DFT-PBEsol run on CaMgAg4Se8 in I-4, No. 82 (remark: doubtful: the cell and its end members may not have kept one structure) finished: ΔH_mix relative to CaAg2Se4 (I41/a) and MgAg2Se4 (I41/a) = 1.433 meV atom⁻¹